BeHg2Zn2Se5 [No. 119], -2.4% uniaxial strain along [100]; PET-OMAD-S+D3(BJ) (machine-learned potential); volume: 23 Å³/atom